Calculated properties

formula & space group & case & theory & result \\
\hline
Al2 As4 Ga3 P1 (11-20) surface & R3m & d_slab = 6.0 Å & PBE & mean distance to the nearest neighbour 2.439 Å; distance between the film's outermost nuclei 4.561 Å; shortest distance between two atoms 2.339 Å \\
ordered Nb₀.₅Ta₀.₅O₂ & Cm & 2D sheet, 2-layer & PBE+D3(BJ) & mean distance to the nearest neighbour 2.024 Å; height between the outermost atoms 7.308 Å; mean spacing of the layers 4.927 Å \\
ordered HgSe₀.₅Te₀.₅ (11-20) surface & P3m1 & d_slab = 4.6 Å & PBE & mean distance to the nearest neighbour 2.653 Å; distance between the film's outermost nuclei 2.984 Å; shortest distance between two atoms 2.602 Å \\
CdI2-type magnesium bromide & - & 2D sheet, layer number N = 1 & PBE+D3(BJ) & mean distance to the nearest neighbour 2.675 Å; height between the outermost atoms 3.034 Å; lattice constant a 3.817 Å \\